LAK on r²SCAN geometries gives an O atom (bonded to 1 In and 2 Ga; 3.42 Å from the defect) at interstitial H (charge -1; as a hydroxyl; nearest metals Ga at 2.4 Å, In at 2.8 Å, Ga at 2.9 Å, Ga at 3.1 Å and Ga at 3.4 Å) in a-In-Ga-O (cation ratio In:Ga = 1:2) (remark: such values missed their lab check; a learned potential made the glass; metals trap two of the electrons, and in HSE06 such forms are almost never as stable as charge +1) a quadrupole coupling C_Q of ¹⁷O of 5.41 MHz.

HSE06 on r²SCAN geometries gives an O atom (bonded to 3 Ga; 3.75 Å from the defect) at an O vacancy (charge 0; the missing O was bonded to 3 Ga; nearest metals Ga at 1.5 Å, Ga at 1.7 Å, Ga at 2.9 Å, Ga at 3.0 Å and Zn at 3.5 Å) in a-Ga-Zn-O (cation ratio Ga:Zn = 5:1) (remark: such values missed their lab check; a learned potential made the glass) a quadrupole coupling C_Q of ¹⁷O of 6.49 MHz.

HSE06 on r²SCAN geometries predicts that an O atom (bonded to 3 Ga; 2.55 Å from the defect) (the higher in coupling of 2 such) at an O vacancy holding one H (charge +1; as H on metal; the missing O was bonded to 3 Ga; nearest metals Ga at 1.9 Å, Ga at 2.1 Å, Ga at 2.1 Å, Ga at 3.0 Å and Ga at 3.2 Å) in amorphous form of Ga2O3 (remark: such values missed their lab check; a learned potential made the glass; the sign means little, as η is near 1) has a quadrupole coupling C_Q of ¹⁷O of 5.39 MHz.

r²SCAN gives an O atom (bonded to 3 In at 2.09 to 2.14 Å) in amorphous In-Ga oxide (In:Ga = 3:1) (defect-free, quenched sample 6) (remark: such values missed their lab check; a learned potential made the glass) a quadrupole coupling C_Q of ¹⁷O of 5.27 MHz and a field-gradient asymmetry η of 0.38.

r²SCAN predicts that an O atom (bonded to 1 In and 2 Ga; 3.65 Å from the defect) at an O vacancy holding two H (charge +2; as one H on metal and a hydroxyl; the missing O was bonded to 1 In and 2 Ga; nearest metals Ga at 1.8 Å, In at 2.2 Å, Ga at 2.5 Å, Ga at 3.4 Å and Ga at 3.8 Å) in amorphous oxide with a metal composition of In:Ga:Zn = 2:3:1 (remark: such values missed their lab check; a learned potential made the glass) has a quadrupole coupling C_Q of ¹⁷O of 3.99 MHz and a field-gradient asymmetry η of 0.52.

HSE06 on r²SCAN geometries gives an O atom (bonded to 2 In and 1 Ga; 3.48 Å from the defect) at interstitial H (charge -1; as a hydroxyl; nearest metals Zn at 2.6 Å, In at 2.7 Å, Ga at 3.4 Å, Ga at 3.5 Å and Zn at 3.6 Å) in reduced-density amorphous InGaZnO4 (ρ = 5.24 g cm⁻³) (remark: such values missed their lab check; a learned potential made the glass; metals trap two of the electrons, and in HSE06 such forms are almost never as stable as charge +1; includes a lasting rearrangement of the glass) a quadrupole coupling C_Q of ¹⁷O of 3.97 MHz.

HSE06 on r²SCAN geometries predicts that an O atom (bonded to 1 In and 2 Zn; 3.75 Å from the defect) at an O vacancy (charge 0; the missing O was bonded to 4 Zn; nearest metals Zn at 1.7 Å, Zn at 1.7 Å, Zn at 1.8 Å, Zn at 2.4 Å and Zn at 3.2 Å) in a-In-Zn-O (cation ratio In:Zn = 1:5) (remark: such values missed their lab check; a learned potential made the glass) has a quadrupole coupling C_Q of ¹⁷O of -4.19 MHz.

LAK on r²SCAN geometries predicts that an O atom (bonded to 3 In and 1 Zn; 3.00 Å from the defect) at interstitial H (charge -1; as H on metal; nearest metals Ga at 1.6 Å, Zn at 1.8 Å, Ga at 2.9 Å, Ga at 3.2 Å and In at 3.4 Å) in amorphous oxide with a metal composition of In:Ga:Zn = 3:2:1 (remark: such values missed their lab check; a learned potential made the glass; usually not the lowest form at this charge) has a quadrupole coupling C_Q of ¹⁷O of -2.13 MHz.

r²SCAN predicts that an O atom (bonded to 3 In and 1 Zn; to 4 In and 1 Zn without the defect; 2.49 Å from the defect) at an O vacancy (charge +2; the missing O was bonded to 3 In and 1 Zn; nearest metals In at 2.0 Å, Zn at 2.4 Å, In at 2.5 Å, In at 2.6 Å and Zn at 3.2 Å) in amorphous In-Zn oxide (In:Zn = 2:1) (remark: such values missed their lab check; a learned potential made the glass) has a quadrupole coupling C_Q of ¹⁷O of -1.80 MHz and a field-gradient asymmetry η of 0.56.

HSE06 on r²SCAN geometries gives an O atom (bonded to 5 In; 2.71 Å from the defect) at interstitial H (charge -1; as H on metal; nearest metals Ga at 1.6 Å, In at 2.0 Å, In at 3.1 Å, In at 3.3 Å and In at 3.4 Å) in amorphous oxide with a metal composition of In:Ga:Zn = 4:1:1 (remark: such values missed their lab check; a learned potential made the glass; usually not the lowest form at this charge; includes a lasting rearrangement of the glass) a quadrupole coupling C_Q of ¹⁷O of 1.70 MHz.

r²SCAN gives an O atom (bonded to 3 In at 2.09 to 2.28 Å) in amorphous oxide with a metal composition of In:Ga:Zn = 1:3:6 (no defects, quench #8) (remark: such values missed their lab check; a learned potential made the glass) a quadrupole coupling C_Q of ¹⁷O of 5.34 MHz and a field-gradient asymmetry η of 0.68.

HSE06 on r²SCAN geometries predicts that an O atom (bonded to 2 Ga and 1 Zn; 3.70 Å from the defect) at interstitial H (charge -1; as a hydroxyl; nearest metals Ga at 2.3 Å, Zn at 2.5 Å, Ga at 2.5 Å, Ga at 2.8 Å and Zn at 3.0 Å) in amorphous oxide with a metal composition of In:Ga:Zn = 1:1:2 (remark: such values missed their lab check; a learned potential made the glass; metals trap two of the electrons, and in HSE06 such forms are almost never as stable as charge +1; includes a lasting rearrangement of the glass) has a quadrupole coupling C_Q of ¹⁷O of 5.35 MHz.